Simulation summary

When hexagonal InGaO3 (P63/mmc) is calculated with PBEsol, the computed direct gap Eg,dir is 1.532 eV. Experimentally, InGaO3 (β-Ga2O3 type, C2/m) has a band gap of 3.3 eV (approximate).